At the HSE06 level, the titanium-oxygen pair (Ti_{In}–O_{i}) in bixbyite In2O3 shows a binding energy (positive if they attract) (Ti_In(+1) + O_i(+1) → Ti_In–O_i(+2)) of 0.24 eV, a binding energy (positive if they attract) (Ti_In(+1) + O_i(0) → Ti_In–O_i(+1)) of 0.76 eV and a binding energy (positive if they attract) (Ti_In(+1) + O_i(-2) → Ti_In–O_i(-1)) of 1.32 eV.
At the HSE06 level, the (111) surface of Y3GaS6 (Cmc21) (ending in GaS over S, from the bulk band edges) shows an electron affinity of 3.17 eV.
According to r2SCAN, the (001) surface plane of Sc3P2 (Pnma, #62) (top layer half a layer of P, then Sc, Sc, P, Sc, Sc, P, Sc, Sc and 2 P) has an outer atoms move out from slab middle (P) of -0.35 Å.
According to r2SCAN, the (111) surface plane of V3Co (Pm-3n, #223) (top layer Co, then 3 V) has a work function of 3.93 eV.
At the r2SCAN+rVV10 level, the (120) surface plane of In4Te3 (Pnnm, #58) (top layer half a layer of Te, then In, from the bulk band edges) shows an electron affinity of 4.27 eV.
According to PBE0, the tin-strontium pair (Sn_{Hf}–Sr_{Hf}) in monoclinic HfO2 (remark: the host may rearrange around Sn_Hf–Sr_Hf(0); the host may rearrange around Sr_Hf(0)) has a binding energy (positive if they attract) (Sn_Hf(0) + Sr_Hf(0) → Sn_Hf–Sr_Hf(0)) of 0.43 eV.
At the HSE06 level, a carbon substitutional on antimony in ordered Ga0.5Al0.5Sb (R3m, #160) (3a site at (0, 0, 0.12)) shows a transition level above valence band (0/-1) of 0.03 eV and a transition level below conduction band (0/-1) of 1.02 eV.
According to HSE06, the carbon-carbon pair (C_{O}–C_{O}) in alpha-quartz SiO2 (remark: C_O–C_O(-2) has rearranged away from the named sites) has a binding energy (positive if they attract) (C_O(-1) + C_O(-1) → C_O–C_O(-2)) of 1.76 eV.
According to r2SCAN+U, the (10-1) surface plane of double perovskite Ca2CoWO6 (top layer O, then O, from the bulk band edges) has an ionization potential of 6.38 eV.
At the r2SCAN level, the (101) surface plane of Cu4TiTe4 (I-42m, #121) (top layer half a layer of Cu, then Te, from the bulk band edges) shows an electron affinity of 3.70 eV.
According to r2SCAN, the silicon-titanium pair (Si_{Hf}–Ti_{Hf}) in HfSiO4 (I4_1/amd, #141) (remark: Si_Hf–Ti_Hf(-4) may not be converged) has a transition level above valence band (-3/-4) of 5.84 eV.
According to r2SCAN, the (110) surface plane of MgCd2S3 (Cmc2_1, #36) (top layer Cd2S2, then MgCdS2 and, on the other side, top layer MgCdS2, then MgCdS2) has a mean surface energy of 0.49 J/m² and a mean tensile surface stress averaged over directions of 0.1 N/m.
At the HSE06 level, the (101) surface plane of Ba3Al2As4 (Pnma, #62) (top layer 2 Ba, then BaAs, from the bulk band edges) shows an ionization potential of 3.01 eV.
At the HSE06 level, N on O's site in LiCl·H2O (Cmcm) shows a transition level above valence band (+3/+1) of 0.35 eV, a transition level below conduction band (+3/+1) of 6.59 eV, a transition level above valence band (+1/0) of 2.46 eV, a transition level below conduction band (+1/0) of 4.48 eV, a transition level above valence band (0/-1) of 3.23 eV and a transition level below conduction band (0/-1) of 3.71 eV.
At the r2SCAN with HSE06 band edges level, a silicon substitutional on arsenic in SrAs2O6 (P-31m, #162) shows a unpaired electrons (charge +1) of 2, a unpaired electrons (charge 0) of 1 and a unpaired electrons (charge -1) of 0.00.
At the r2SCAN with HSE06 band edges level, Cu2MgSiSe3S (Cm, #8) shows a p type limit above valence band of 0.15 eV and a n type limit below conduction band of 1.25 eV.
According to r2SCAN, the (001) surface plane of Ag2MgSnS4 (P-42m, #111) (top layer half a layer of Ag, then 2 S) has a tensile surface stress averaged over directions of -0.1 N/m.
At the r2SCAN with HSE06 band edges level, a fluorine substitutional on oxygen in cristobalite-type BPO4 (growth conditions most conducive to defect formation) shows a formation energy with Fermi level at valence band top (charge +1) of -3.16 eV, a formation energy with Fermi level at valence band top (charge 0) of 2.50 eV and a formation energy with Fermi level at valence band top (charge -1) of 7.75 eV.
In the lab, AlF3 (R-3c) shows a band gap of 11.0 eV (approximate value). At the r2SCAN level, beta-AlF3 shows a calculated least direct gap of 8.91 eV.
In the lab, CdTe (F-43m) shows a defect level above the valence band of 68.2 meV (for P, acceptor on Te site, 1s3/2 ground state) and a defect level above the valence band of 68.2 meV (for P, acceptor, photoluminescence). According to r2SCAN+rVV10 with HSE06 band edges, a phosphorus substitutional on tellurium in CdTe has a transition level above valence band (0/-1) of 0.07 eV and a transition level below conduction band (0/-1) of 1.50 eV.
According to r2SCAN+rVV10 with HSE06 band edges, a vacant zinc site in AgZnGaTe3 (Cm, #8) (remark: further charges may be stable) has a transition level above valence band (-1/-2) of 0.30 eV and a transition level below conduction band (-1/-2) of 0.68 eV.
At the r2SCAN with HSE06 band edges level, a vacant oxygen site in La2Cu2O2TeS (P4mm, #99) (growth conditions most conducive to defect formation) (remark: further charges may be stable) shows a formation energy with Fermi level at valence band top (charge +2) of 1.01 eV, a formation energy with Fermi level at valence band top (charge +1) of 1.68 eV and a formation energy with Fermi level at valence band top (charge 0) of 3.28 eV.
According to r2SCAN+rVV10 with HSE06 band edges, F on S's site in BaS3 (P-421m) (site 4e at 0.18 0.68 0.48, in the growth that favours it most) has a formation energy with Fermi level at valence band top (charge +1) of 1.29 eV, a formation energy with Fermi level at valence band top (charge 0) of 1.42 eV and a formation energy with Fermi level at valence band top (charge -1) of 2.29 eV.
At the HSE06 level, the (101) surface plane of ordered Sr0.5Ca0.5MoO4 (I-4m2, #119) (top layer O, then MoO and 2 O, from the bulk band edges) shows an ionization potential of 10.15 eV.